We ran r2SCAN+rVV10 on Ca and Sn co-doped wurtzite GaN (4.17% and 4.17% of cation sites, respectively) (unstressed, disorder represented by a single Ga₄₄Ca₂Sn₂N₄₈ quasirandom cell) and found that its effective coordination of Ga atoms is 4.0, its mean bond length at Ga sites is 1.949 Å, its effective coordination of Ca atoms is 4.0, its mean bond length at Ca sites is 2.238 Å, its effective coordination of Sn atoms is 4.0 and its mean bond length at Sn sites is 2.050 Å.

We ran ωB97M-V//r2SCAN+rVV10 on the etch step *GaF + *N + HF(g) + H2O(g) → *GaF-F + *N-H + H2O(g), where F is shared with Ga (HF splitting its H-F bond over GaF and N, with H2O as the proton's relay) on 3/4-ML F-covered GaN(0001) (ML = one F per top Ga) (four-coordinate nitrogen site, initial bond distances to gallium 1.95, 1.97, 1.98 and 1.99 Å, 1.05 nm² cell) (remark: not checked against measurements; a barrierless path may exist; a higher saddle may lie on the way; a lower path may exist; other bonds change too; the barrier may be largely the molecule's release from another site; the polar slab has an unscreened field; the saddle covers only a later part of the step) and found that its Ea from the adsorbed state is 2.44 eV and its transition-state energy relative to the separated reactants is -0.69 eV.